First-principles data

* rutile (titanium dioxide), uniaxial strain ε = -2.4% along [001]: DFT-PBE energy relative to the unstrained cell 7.598 meV/atom, uniaxial stress, positive in tension -9.546 GPa
* silica (P1, triclinic), (001)-plane biaxial strain: +0.5%: non-SCC DFTB (tight binding) energy relative to the unstrained cell 0.202 meV/atom, mean in-plane stress, positive in tension 0.431 GPa
* Pd2Au3Ag (C2/m, monoclinic), (001) biaxial strain, ε∥ = +1%, ε⊥ = 0: SevenNet-l3i5 (machine-learned potential) energy relative to the unstrained cell 2.953 meV/atom, mean in-plane stress, positive in tension 2.672 GPa
* HfZr2TiO8 (I-4), +2% biaxial strain in the (001) plane: DFT-PBEsol energy relative to the unstrained cell 13.27 meV/atom, mean in-plane stress, positive in tension 9.750 GPa
* Co2Ni2SiGe3 (Pm, monoclinic), uniaxial strain ε = -3% along [010]: MACE-MPA-0 (machine-learned potential) energy relative to the unstrained cell 1.978 meV/atom, uniaxial stress, positive in tension -1.637 GPa
* NbCoPb (F-43m), +3% biaxial strain in the (110) plane: PET-OMAD-S (machine-learned potential) energy relative to the unstrained cell 20.16 meV/atom, mean in-plane stress, positive in tension 5.804 GPa
* barium manganite (P63mc, hexagonal), (0001) biaxial strain, ε∥ = +1.5%, ε⊥ = 0: MACE-MPA-0 (machine-learned potential) energy relative to the unstrained cell 3.649 meV/atom, mean in-plane stress, positive in tension 2.552 GPa
* In6P5Sb (Cm, monoclinic), uniaxial strain ε = +0.5% along [100]: PET-OMAD-S (machine-learned potential) energy relative to the unstrained cell 0.105 meV/atom, uniaxial stress, positive in tension 0.260 GPa
* Cs2PtC2 (P-3m1, trigonal), (10-10)-plane biaxial strain: -1.5%: DFT-r2SCAN energy relative to the unstrained cell 6.452 meV/atom, mean in-plane stress, positive in tension -2.341 GPa
* GeSiN2O (P21, monoclinic), (001)-plane biaxial strain: -1.2%: DFT-PBE energy relative to the unstrained cell 2.963 meV/atom, mean in-plane stress, positive in tension -3.029 GPa
* NaTaN2 (R-3m, rhombohedral), (0001)-plane biaxial strain: +4.5%: PET-OMat-S+D3(BJ) (machine-learned potential) energy relative to the unstrained cell 67.20 meV/atom, mean in-plane stress, positive in tension 18.71 GPa
* LiBaAs (P-6m2), -2.4% biaxial strain in the (0001) plane: SevenNet-l3i5 (machine-learned potential) energy relative to the unstrained cell 8.288 meV/atom, mean in-plane stress, positive in tension -2.085 GPa
* MnFeNi (Cm, monoclinic), uniaxial strain ε = -0.75% along [010]: MEAM (force field) energy relative to the unstrained cell 0.356 meV/atom, uniaxial stress, positive in tension -1.332 GPa
* α-LiFeO2-type lithium indium oxide, (001)-plane biaxial strain: +1.2%: DFT (LDA) energy relative to the unstrained cell 2.351 meV/atom, mean in-plane stress, positive in tension 2.943 GPa
* InAlSb2 (P-4m2), +2% biaxial strain in the (110) plane, other dimensions held: DFT-PBEsol energy relative to the unstrained cell 8.101 meV/atom, mean in-plane stress, positive in tension 1.959 GPa
* Li4AgCl5 (R-3m, rhombohedral), uniaxial strain ε = -1% along [11-20]: PET-OMAD-S (machine-learned potential) energy relative to the unstrained cell 0.257 meV/atom, uniaxial stress, positive in tension -0.479 GPa